DFT results

Q: What does PBE give for Ta6In5 (P63/mmc)?
A: The N(E) within ~0.4 eV of E_F is 0.510 states/eV per atom.